formula  symmetry  system  functional  remark  total spin moment per cell [μB]  maximum local spin moment [μB]
shandite Co$_{3}$Sn$_{2}$S$_{2}$  -  Sn-site Sb (Sb$_{\mathrm{Sn}}$) (8-fold site), Sb doping level: 12.5%  r²SCAN  -  11  1.246
MoCrS$_{2}$Se$_{2}$  No. 156  Se-site I (I$_{\mathrm{Se}}$) (next to 3 Mo), I doping level: 12.5%  PBE+D3(BJ)  doubtful: the moment doesn't fit the electron count, so bands are partly filled on this k-mesh  0.648  0.197
CaLaAlO4  I4mm  neutral Ca vacancy, 35-atom cell  GGA-PBEsol  doubtful: the moment doesn't fit the electron count, so bands are partly filled on this k-mesh  1.112  0.132
Si$_{2}$GeN$_{4}$  No. 1  neutral N vacancy defect (v$_{\mathrm{N}}$) (site 8 of 16), cell size N$_{atoms}$ = 28  GGA-PBE  -  0.999  0.153